[HISS] LiNbO3-type magnesium metatitanate (112̄0) (space group R3c, #161), d_slab = 10.1 Å: electron affinity = 3.38 eV